DFT results

Calculations on paramelaconite (Cu<sub>4</sub>O<sub>3</sub>) with r2SCAN+U+rVV10 yield a formation enthalpy of -0.70 eV per atom.
Calculations on 3C-SiC (space group F-43m, #216) (wavelength: 589) with hybrid DFT (HSE06) yield a refractive index n at 589 nm from the HSE06 band structure of 2.50 and a birefringence at 589 nm from the HSE06 band structure of 0.000.
With hybrid DFT (HSE06), we obtain for Cu<sub>2</sub>GeO<sub>3</sub> (space group P6<sub>3</sub>/mmc, #194) a formation enthalpy of -1.04 eV per atom.
Calculations on Sn<sub>3</sub>VMo<sub>3</sub>SbO<sub>16</sub> (space group P2<sub>1</sub>/m, #11) with DFT (r2SCAN) yield a shear modulus of 16 GPa and a Young's modulus of 37 GPa.